Compound, Symmetry, System, Method, Remark, Vacuum work function [eV], expt.
IrPt intermetallic, No. 59, "(010) face, 7.7 Å film", DFT (PBEsol), -, 5.66, -
(110) L10 NiCu surface, No. 123, 7.0 Å film, DFT-LDA, -, 5.18, -
(10-10) hcp hafnium metal surface, No. 194, 8.2 Å film, DFT (PBE), -, 3.86, "Hf (P63/mmc): work function 3.9 eV (commercially pure, 0.2-3% Zr)"
TiCu intermetallic, -, "(100) film, about 8 Å thick, with Ag for the outermost Cu", vdW-DF-cx, -, 3.35, -
HfPdSi, Pnma, "(001) surface, 15.2 Å film", HSE03, "doubtful: the step to a band edge, which was taken from another method's bands, may not hold here", 3.88, -
CuZn intermetallic, No. 166, "(11-20) face, 5.3 Å film", PBE+D3, -, 4.25, -
MgPb intermetallic, No. 166, "(11-20) face, 8.9 Å film", DFT (r2SCAN), -, 3.75, -
(11-20) ordered Cd0.5Zn0.5 surface, No. 187, 5.8 Å film, revPBE, -, 3.40, -
(110) B2 CoFe surface, No. 221, 12.1 Å film, WC, -, 4.72, -
(11-20) ordered TiSe0.5S0.5 surface, No. 187, 8.2 Å film, DFT (PBEsol), -, 3.79, -
(001) Cd2P3I surface, No. 15, 14.7 Å film, DFT (PBE), "doubtful: a missing or small moment may come from starting with too little spin, or none", 4.91, -
NiPt intermetallic, -, "(100) film, about 9 Å thick ({111} on the underlying cubic axes), with Ru for the outermost Pt", DFT (PBE), -, 5.16, -